Calculated properties

According to PBEsol, the (11-20) facet of CoO2Pt delafossite (d_slab = 4.2 Å) has a mean nearest-neighbour distance of 1.865 Å, a height difference between the highest and lowest nuclei in the film of 2.779 Å and a minimum interatomic distance of 1.827 Å. According to PBE, the (010) facet of CGeSi2 (space group Cm) (d_slab = 5.2 Å) has a mean nearest-neighbour distance of 2.007 Å, a height difference between the highest and lowest nuclei in the film of 4.636 Å and a minimum interatomic distance of 1.799 Å.